DFT results

AlN(0001), with NH2 on three in four of the top Al atoms and NH3 on the rest, Zr atom (bonded to 4 Cl, and to 3 N of the surface) of intact adsorbed ZrCl4, coverage 1.00 per nm² by r2SCAN+rVV10 (remark: the slab has an unscreened polarization field) -> shortest bond length Zr-Cl 2.48 Å, longest bond length Zr-Cl 2.55 Å, shortest bond length Zr-N (to the surface) 2.27 Å, longest bond length Zr-N (to the surface) 2.42 Å, height above the adsorbate-free surface's top heavy atom 1.7 Å
a-Zr₂Al₂O₇, reaction Zr-O + H2O → Zr-OH + H-O of one molecule with one Zr-O bond, one typical bond, r = 2.06 Å, θ(Zr–O–Zr) = 111°/121° to it, nearest neighbors of attacked Zr: 8 O, of leaving O: 3 Zr by r2SCAN+rVV10 (remark: a learned potential made the glass; other bonds change too; the attacked bond doesn't fully break) -> zero-point correction to the reaction energy (from the free gas and the empty glass) 0.14 eV
silicon (100) surface (2×1) whose dimers each carry one hydrogen atom and one OH group, with all the groups on the same side of the row, Al atom (bonded to 3 Cl, and to O of the surface) of intact adsorbed AlCl3, coverage 0.85 × 10¹⁴ cm⁻² by PBEsol ΔSCF on r2SCAN+rVV10 geometries (remark: its lab check passed, but had no case like this; its calibration, in a metal, may not carry over) -> core-level Al 2p3/2 binding energy (from the vacuum level of the adsorbate-free surface, calibrated to one measured line) 79.40 eV
ligand exchange [Cd(H₂O)₇]²⁺ + C₂H₂N₃⁻ ⇄ [Cd(C₂H₂N₃)(H₂O)₅]⁺ + 2 H₂O in aqueous medium, ligand, in any protonation state: 1,2,4-triazole by PBE0-D3(BJ)/SMD//B3LYP-D4 with 12 explicit outer waters (remark: the same calculation in ωB97M-V/SMD missed its lab check; the method's mean absolute error on like measurements is 2.2 log units) -> log10 of the binding constant at 25 °C 7.7
SiH/MoSi₂(110) adlayer (tetragonal, Mo/Si-terminated substrate), cell cross-section 1.25 nm^2 by RPBE//rev-vdW-DF2 (remark: not checked against measurements; at best metastable in rev-vdW-DF2) -> mean formation energy per adsorbate (11.2 per nm², against SiH4(g) and H2(g)) -0.20 eV
[InBr(H₂O)₅]2+ cation in aqueous media, singlet state, octahedral geometry by B3LYP-D4/C-PCM with no outer waters -> highest harmonic wavenumber 3795 cm-1
(314̄4) twinning boundary in Ru (hcp) by PBEsol + Landauer transport (remark: the same calculation in r2SCAN missed its lab check) -> specific resistance 0.605 fΩ m², mean electron reflection probability 50.0 %, Landauer conductance per area 0.8266 ×10¹⁵ S/m²
gaseous Ir(Me-amd)(CO)2, name: dicarbonyl(N,N'-dimethylacetamidinato)iridium by ωB97X-D3(BJ) -> zero-point energy 4.078 eV